Simulation summary

DFT-LDA gives AlSb in #187 a calculated band gap of 0.00 eV. Measurements on AlSb (F-43m) find a band gap of 1.58 eV (indirect).
PW91 predicts that Ag2CuSn in #25 (+2% uniaxial strain along [010], other dimensions held) has a calculated band gap of 0.00 eV.
DFT (PBE) gives ordered Hf0.5Zr0.5S2 in #119 a calculated band gap of 0.33 eV.
HSE06@PBE predicts that HfS2 in #14 has a calculated band gap of 1.85 eV. Measurements on HfS2 (P-3m1) find a band gap of 1.96 eV (n-type).
DFT (PBEsol) predicts that CoPtPdNi in Pmmm has a calculated band gap of 0.00 eV.
DFT (PBEsol) predicts that Y3BiO4Se2 in #38 (+1% biaxial strain in the (010) plane) (remark: doubtful: the k-points may have missed a band edge, or a crossing of bands) has a calculated band gap of 1.65 eV.
DFT (PBE) gives a sheet of MoSe2 (+1% uniaxial strain along a shortest lattice vector, other dimensions held) a calculated band gap of 1.39 eV.
r2SCAN meta-GGA predicts that an isolated sheet of ordered InSe0.5S0.5 has a calculated band gap of 2.09 eV.
PBE0@PBE predicts that MgZn5O6 in #115 (+0.75% uniaxial strain along [100]) has a calculated band gap of 3.38 eV.
HSE06@PBE predicts that ordered Ge0.5Si0.5O2 in #82 has a calculated band gap of 6.34 eV.
LDA (VWN) predicts that ordered ZrNCl0.5Br0.5 in #25 (on the lattice of Ti2N2ClBr) has a calculated band gap of 2.01 eV.
HSE06@PBE predicts that Sn3CO8 in P3m1 has a calculated band gap of 1.75 eV.
AM05 predicts that MgZnO2 in Cm has a calculated band gap of 1.90 eV. Measurements on Mg0.5Zn0.5O (alloy) find a band gap of 4.5 eV (film).
r2SCAN+D3(BJ) predicts that CdSnO2 in #6 has a calculated band gap of 0.69 eV.
GW (G0W0 from PBE) predicts that Al3PAs2 in #44 (+2% uniaxial strain along [010]) has a calculated band gap of 1.99 eV.
LAK predicts that Hf5ZrN6 in #164 has a calculated band gap of 0.00 eV.